First-principles data

formula, space group, system, method, remark, highest Γ-point phonon frequency [cm-1], experiment
Al2GaSb3, "I-4m2, no. 119", under uniaxial strain of +1% in the [001] direction, DFT (PBEsol), without LO-TO splitting, 334, -
P2PdZr, "P4/nmm, no. 129", -, DFT (r2SCAN), without LO-TO splitting, 338, -
TiS2, P-3m1, -, GFN1-xTB (tight binding), doubtful: it relaxed to a cell whose proportions differ from the given one's by over 8%; without LO-TO splitting, 312, -
Na2NbO6Ta, "Pmm2, no. 25", -, DFT (PBE), without LO-TO splitting, 852, -
Al2InGaS6, R3, -, SevenNet-0+D3(BJ) (machine-learned potential), without LO-TO splitting, 375, -
elpasolite-type AgCs2F6In, -, -, DFT (PBEsol), doubtful; without LO-TO splitting, 472, -
AlFPbS2, "P4/mmm, no. 123", -, DFT (PBEsol), without LO-TO splitting, 463, -
B2 ScAl, Pm-3m, -, PBEsol+U, without LO-TO splitting, 291, -
AgAlSSe, "I212121, no. 24", -, DFT (PBE), without LO-TO splitting, 406, -
Ga4P3Sb, "Amm2, no. 38", with the lattice vectors of Ga4P3As, DFT (LDA), without LO-TO splitting, 394, -
H2NbSc, "Pmmm, no. 47", -, MACE-MPA-0 (machine-learned potential), without LO-TO splitting, 1338, -
Y3GaP4, Pm-3m, -, DFT (PBEsol), without LO-TO splitting, 304, -
cubic KNbO3, -, (110) plane strained biaxially by -2.25%, SevenNet-0+D3(BJ) (machine-learned potential), without LO-TO splitting, 540, "unstrained KNbO3 (cubic, Pm-3m): highest zone-centre phonon 826 cm⁻¹ (710 K, LO3 mode, IR reflectance)"
Al2Si2Y, "P-3m1, no. 164", 6 GPa, DFT (PBEsol), without LO-TO splitting, 415, -
C4Hf3Zr, "P4/mmm, no. 123", -, DFT (PBEsol), without LO-TO splitting, 623, -
AsN2Nb4Sb, "Pc, no. 7", -, PET-OMat-S (machine-learned potential), without LO-TO splitting, 650, -